DFT results

When Lu2Ru2O7 (Fd-3m) is calculated with r2SCAN, the reflectance R at λ = 589 nm is 22.89 %, the refractive index at 589 nm is 2.821, the Im(ñ) at 589 nm is 0.184, the refractive index at 193 nm is 2.035 and the Im(ñ) at 193 nm is 1.143.

When Ru₅NiSi₆ (C2/m, #12) is calculated with MACE-MPA-0 (machine-learned potential), the K0 is 274 GPa.

When CuYS₂ (P4̄m2, #115) is calculated with vdW-DF2, the average electron effective mass is 0.31 m_0.

When Pt5Zn3 (Cmmm) (-2% uniaxial strain along [001]) is calculated with TM, the DOS near EF (about ±0.2 eV) is 0.557 states/eV per atom.

We ran PET-OMat-S (machine-learned potential) on CoPd₃ (P4/nmm, #129) and found that its C44 is 72.74 GPa, its isotropic Poisson ratio (VRH) is 0.351, its polycrystalline P-wave velocity is 4.667 km s⁻¹, its S-wave velocity of the polycrystalline material is 2.235 km s⁻¹ and its Debye characteristic temperature from elastic data is 308.6 K.

When In2Ga3As2Sb3 (Imm2) is calculated with SevenNet-0 (machine-learned potential), the lowest ω_opt(Γ) (< 0 if imaginary) is 36.40 cm⁻¹.

We ran LDA on CuAuInAlTe₄ (I4̄, #82) ((110) biaxial strain, ε = +1.6%) and found that its strain energy is 4.304 meV atom⁻¹ and its ⟨σ∥⟩ (tension positive) is 1.545 GPa.

When CeIr₃B (Pm3̄m, #221) is calculated with LDA, the DOS near EF (about ±0.2 eV) is 2.585 states/eV per atom and the largest local spin magnetic moment μ_spin is 0.001 Bohr magnetons.